According to PBE+D3(BJ), ZnCd2MgSe4 (#44) has a theoretical band gap of 1.15 eV. In the lab, unstrained BAs (cubic, F-43m) shows a band gap of 1.81 eV. According to DFT-PBEsol, zinc-blende boron monoarsenide (strained +1.12% in shear between [001] and [110]) has a theoretical band gap of 1.02 eV. According to DFT (LDA), a sheet of Bi2Sb2Te3Se3 (biaxially strained in plane by -1.6%) has a theoretical band gap of 0.44 eV. According to HSE06@PBE, InNO4 (#154) has a theoretical band gap of 3.35 eV. At the SCAN level, ordered Sc0.8Ga0.2N (#166) shows a theoretical band gap of 0.75 eV. According to PBE0@PBE, SrK4Se2F2 (#123) ([001] axis strained by +2.4%, remaining dimensions unchanged) has a theoretical band gap of 2.88 eV. According to DFT-PBEsol, Sn4CuAu3 (#51) has a theoretical band gap of 0.00 eV. At the PBE0 level, Ga4PAsSb2 (#8) ((001) biaxial strain, ε = -3%) shows a theoretical band gap of 1.39 eV. According to GW (G0W0@PBEsol), TiSiC2 (#156) ((0001) biaxial strain, ε = +1.5%) has a theoretical band gap of 1.72 eV. At the DFT-PBE level, NiCoFe (#38) ((001) biaxial strain, ε = +3%) shows a theoretical band gap of 0.00 eV. At the HSEsol level, Sr4MoWCr2O12 (I4/mmm) (remark: not the ground state; doubtful) shows a theoretical band gap of 0.00 eV. At the DFT-PBEsol level, SnGe3Te4 (Cm) (-1% biaxial strain in the (001) plane) (remark: doubtful: this method may have relaxed the cell to another structure than the given one) shows a theoretical band gap of 0.24 eV. According to DFT-PBE, Ba2FeTaO6 (barium iron tantalate) (#123) ((001) biaxial strain, ε = +1.5%) (remark: not the ground state) has a theoretical band gap of 0.00 eV. According to DFT-PBE, CuAgS2 (#14) ((001) plane strained biaxially by +2.4%, remaining dimensions unchanged) has a theoretical band gap of 0.00 eV. At the DFT-PBE level, RbCuTiN2 (P-4m2) (+0.8% biaxial strain in the (110) plane) shows a theoretical band gap of 0.83 eV. At the MS2 level, In3Al3As3Bi2Sb (#8) shows a theoretical band gap of 0.00 eV.